DFT-PBEsol run on Pt2LaGeSi (Pmm2, orthorhombic) (remark: without LO-TO splitting) finished: top optical phonon = 346 cm-1
MACE-MPA-0 (machine-learned potential) run on Ni3Pd (Pmmm, orthorhombic) (remark: without LO-TO splitting) finished: top optical phonon = 243 cm-1